Task: estimate the r2SCAN result for an Y-on-Sc substitution (site 1 of 2) in InSc3O6 in #148 (1 in 12).
Answer: substitutional energy 0.3 eV

Q: What does PBEsol give for an Al-on-Ga substitution in perovskite GaYO3 (1 in 8)?
A: The substitutional energy is -3.0 eV.

Q: What does MACE-MPA-0 (machine-learned potential) give for a Se-on-S substitution (site 2 of 3) in Sn3Ba2S8 in #12 (1 in 16)?
A: The substitutional energy is 0.0 eV.

Task: estimate the TM result for Cl substituting for S in InHS in P-1 (1 in 8) (remark: doubtful: it includes the strain energy of another functional's geometry).
Answer: substitutional energy 0.6 eV

Q: What does HSE06 give for a Pt-on-Co substitution in Cu2CoRu in #123 (1 in 9) (remark: doubtful: it includes the strain energy of another functional's geometry)?
A: The substitutional energy is -1.1 eV.

Q: What does PET-OMat-S (machine-learned potential) give for Zr substituting for Ti (3-fold site) in Ti8SiC3 in R-3m (1 in 16)?
A: The substitutional energy is -0.4 eV.

Q: What does PET-OMat-S (machine-learned potential) give for a Zn-on-Al substitution (next to 2 Al, 4 B and 8 Fe) in Al3Fe4B2 in #123 (1 in 12)?
A: The substitutional energy is 1.5 eV.

Task: estimate the HSE06 result for a Lu-on-Sr substitution (7-fold site) in Pb2HgSr4 in #166 (1 in 16).
Answer: substitutional energy 0.6 eV